With PBEsol, we obtain for Al_Sn in CuSnF₆ [P-1] (1 in 4) an a-axis lattice constant of 5.055 angstrom, a cell length b of 5.071 angstrom, a unit cell dimension c of 5.356 angstrom, an average distance from the impurity site to the 6 nearest atoms of 1.848 angstrom and a volumetric strain based on volume per atom of -6.907 %.

With HSE06, we obtain for a (11-20) film of AlBAs₂ (about 9 Å thick ({110} on the underlying cubic axes), with P for the outermost As) an IP of 5.40 eV.